First-principles data

compound & case & method & remark & molecular adsorption energy (negative if bound) [eV] \\
\hline
a-SiO2 with a surface OH coverage of 4.1 per nm² & bis(2,4-dimethylpentadienyl)ruthenium adsorbed on a full inhibitor layer of (dimethylamino)trimethylsilane (bound by SiMe3(NMe2) + H* → SiC3H9* + C2H7N; 2.8 per nm²), in-plane cell area 1.45 nm² & r²SCAN+rVV10 & not checked against measurements; one patch of a glass that a learned potential made; the slab has a lower form & -0.60 \\
clean W(110) & AlCl3 adsorbed on a full inhibitor layer of (dimethylamino)trimethylsilane (bound by SiMe3(NMe2) → SiC5H14N* + ½ H2; 2.0 per nm²), less one molecule per cell,, in-plane cell area 1.48 nm² & rev-vdW-DF2//r²SCAN+rVV10 & not checked against measurements & -2.86 \\